Simulation summary

Nb$_4$VO$_{12}$ (P1, triclinic); r2SCAN+U; closest V–O contact distance: 1.77 Å; closest Nb–O contact distance: 1.80 Å
BaO (P6$_3$/mmc, hexagonal); DFT (r2SCAN); closest Ba–O contact distance: 2.75 Å
6H-BaCrO$_3$ (P6$_3$/mmc, hexagonal); r2SCAN+U; closest Cr–O contact distance: 1.86 Å; closest Ba–O contact distance: 2.82 Å
CaTa$_4$O$_8$ (Cm, monoclinic); DFT (r2SCAN); closest Ta–O contact distance: 1.95 Å; closest Ca–O contact distance: 2.25 Å